Simulation summary

lanthanum yttrium oxide (space group Ibca), (111) slab, 2 O termination above O
functional: DFT-r2SCAN
O surface-atom displacement along the outward normal, referenced to the slab center: -0.15 angstrom

magnesium cyanamide (space group P6$_{3}$/mmc), (10$\bar{1}$2) slab, N termination above C
functional: DFT-r2SCAN
N surface-atom displacement along the outward normal, referenced to the slab center: -0.30 angstrom

La$_{2}$HfO$_{5}$ (space group Pnma), (001) slab, O termination above La
functional: DFT-r2SCAN
O surface-atom displacement along the outward normal, referenced to the slab center: -0.14 angstrom

SrLaGa4 (space group P6/mmm), (0001) surface, ending in half a plane of Sr over 2 Ga
functional: DFT-r2SCAN
Sr surface-atom displacement along the outward normal, referenced to the slab center: -0.38 angstrom

YCuS2 (space group Pnma), (001) surface, ending in Cu over half a plane of S and 2 Y
functional: DFT-r2SCAN
Cu surface-atom displacement along the outward normal, referenced to the slab center: -0.36 angstrom

PbTi$_{2}$O$_{5}$ (space group Pmmn), (011) slab, O termination above Pb
functional: DFT-r2SCAN
O surface-atom displacement along the outward normal, referenced to the slab center: -0.07 angstrom

Ba5Cd2Sb4O2 (space group C2/m), (010) surface, ending in Ba5Cd2Sb4O2 over Ba5Cd2Sb4O2
functional: r2SCAN+rVV10
Cd surface-atom displacement along the outward normal, referenced to the slab center: -0.09 angstrom
O surface-atom displacement along the outward normal, referenced to the slab center: -0.26 angstrom

C6H15NO8 (space group P21), (101) surface, ending in H over 2 H (out of C2H3O5), CH, CH (out of CH2), N, H (out of 3 H), HO, H, O, 2 H (out of 3 H), 2 H, H (out of CH2), O, C2HO5 (out of C2H3O5) and C4H2
functional: r2SCAN+rVV10
H surface-atom displacement along the outward normal, referenced to the slab center: -0.16 angstrom

CaMn$_{2}$As$_{2}$ (space group P$\bar{3}$m1), (10$\bar{1}$1) slab, Mn termination above As
functional: DFT-r2SCAN
Mn surface-atom displacement along the outward normal, referenced to the slab center: -0.34 angstrom

BaLaAgSe2S (space group Cmcm), (130) surface, ending in Ag over BaS
functional: r2SCAN+rVV10
Ag surface-atom displacement along the outward normal, referenced to the slab center: -0.42 angstrom

CePtZn (space group Pnma), (001) surface, ending in Ce over Pt
functional: DFT-r2SCAN
Ce surface-atom displacement along the outward normal, referenced to the slab center: -0.05 angstrom

Ba2P6O17 (space group P21), (001) surface, ending in half a plane of O over O, half a plane of P, O, O, half a plane of O and O
functional: DFT-r2SCAN
O surface-atom displacement along the outward normal, referenced to the slab center: 0.07 angstrom

SrPdWO$_{6}$ (space group P312), (0001) slab, a half-occupied layer of Sr termination above 3 O
functional: DFT-r2SCAN
Sr surface-atom displacement along the outward normal, referenced to the slab center: -0.51 angstrom

hexagonal BTO (space group P6$_{3}$/mmc), (10$\bar{1}$2) slab, 2 O termination above a half-occupied layer of Ba$_{4}$O$_{4}$, Ti and O
functional: DFT-r2SCAN
O surface-atom displacement along the outward normal, referenced to the slab center: -0.07 angstrom

Ag$_{2}$PtF$_{6}$ (space group R$\bar{3}$), (01$\bar{1}$2) slab, F termination above Ag
functional: r2SCAN+rVV10
F surface-atom displacement along the outward normal, referenced to the slab center: -0.03 angstrom

V$_{4}$Si$_{2}$C (space group Pbam), (100) slab, V termination above V and Si
functional: DFT-r2SCAN
V surface-atom displacement along the outward normal, referenced to the slab center: -0.04 angstrom

Nb3B2 (space group P4/mbm), (110) surface, ending in half a plane of Nb over Nb
functional: DFT-r2SCAN
Nb surface-atom displacement along the outward normal, referenced to the slab center: -0.10 angstrom

C$_{8}$H$_{12}$Cu$_{2}$O$_{8}$P$_{2}$ (space group P2$_{1}$/c), (011) slab, H (out of HO) termination above H (out of CH$_{2}$O$_{3}$), O, a half-occupied layer of H, 3 H, Cu, H, CHO$_{3}$ (out of CH$_{2}$O$_{3}$), O (out of HO) and CuC
functional: r2SCAN+rVV10
H surface-atom displacement along the outward normal, referenced to the slab center: -0.96 angstrom

BaTaS$_{3}$ (space group P6$_{3}$/mmc), (11$\bar{2}$0) slab, a half-occupied layer of S termination above BaTaS
functional: DFT-r2SCAN
S surface-atom displacement along the outward normal, referenced to the slab center: -0.06 angstrom

SnP$_{4}$O$_{11}$ (space group Cmce), (110) slab, O (out of PO$_{2}$) termination above PO (out of PO$_{2}$) and PO$_{2}$
functional: DFT-r2SCAN
O surface-atom displacement along the outward normal, referenced to the slab center: 0.00 angstrom

YPd2Si2 (space group I4/mmm), (103) surface, ending in Pd over Si
functional: DFT-r2SCAN
Pd surface-atom displacement along the outward normal, referenced to the slab center: -0.26 angstrom

La$_{3}$Cr$_{2}$N$_{6}$ (space group I4/mmm), (001) slab, N termination above La
functional: DFT-r2SCAN
N surface-atom displacement along the outward normal, referenced to the slab center: -0.02 angstrom

Y5Tl3 (space group P63/mcm), (10-11) surface, ending in Y over YTl
functional: DFT-r2SCAN
Y surface-atom displacement along the outward normal, referenced to the slab center: -0.52 angstrom

RbVP$_{2}$S$_{7}$ (space group C2), (10$\bar{1}$) slab, P termination above S
functional: r2SCAN+rVV10
P surface-atom displacement along the outward normal, referenced to the slab center: 0.23 angstrom

D019 WIr$_{3}$, (10$\bar{1}$1) slab, WIr termination above 2 Ir
functional: DFT-r2SCAN
W surface-atom displacement along the outward normal, referenced to the slab center: -0.23 angstrom
Ir surface-atom displacement along the outward normal, referenced to the slab center: -0.13 angstrom

AsTeSe (space group C2/m), (11$\bar{2}$) slab, AsTeSe termination above AsTeSe
functional: r2SCAN+rVV10
Se surface-atom displacement along the outward normal, referenced to the slab center: -0.04 angstrom
As surface-atom displacement along the outward normal, referenced to the slab center: -0.23 angstrom
Te surface-atom displacement along the outward normal, referenced to the slab center: 0.01 angstrom

LaZnSbS (space group R$\bar{3}$m), (10$\bar{1}$1) slab, Zn termination above Sb and S
functional: r2SCAN+rVV10
Zn surface-atom displacement along the outward normal, referenced to the slab center: -2.23 angstrom

Mg$_{3}$Cu$_{2}$Zn$_{2}$P$_{4}$ (space group P$\bar{3}$m1), (10$\bar{1}$1) slab, Mg termination above Cu, P and P
functional: DFT-r2SCAN
Mg surface-atom displacement along the outward normal, referenced to the slab center: -0.76 angstrom

silicon dioxide (space group P6$_{3}$22), (21$\bar{3}$0) slab, O termination above Si$_{2}$O, O and O
functional: DFT-r2SCAN
O surface-atom displacement along the outward normal, referenced to the slab center: -0.83 angstrom

Ba2Ta15O32 (space group R-3), (0001) surface, ending in half a plane of Ta over Ba
functional: DFT-r2SCAN
Ta surface-atom displacement along the outward normal, referenced to the slab center: -0.63 angstrom

LiBa3Ru2O9 (space group Cmcm), (001) surface, ending in half a plane of Li over BaO3
functional: DFT-r2SCAN
Li surface-atom displacement along the outward normal, referenced to the slab center: -0.54 angstrom

PdH$_{2}$S$_{4}$O$_{14}$ (space group P2$_{1}$/c), (101) slab, O (out of SO$_{3}$) termination above H, SO (out of SO$_{3}$), a half-occupied layer of O, a half-occupied layer of O, O, a half-occupied layer of O, 2 O (out of SO$_{3}$), S, H, Pd, S, SO$_{2}$ (out of SO$_{3}$) and 2 O
functional: r2SCAN+rVV10
O surface-atom displacement along the outward normal, referenced to the slab center: -0.08 angstrom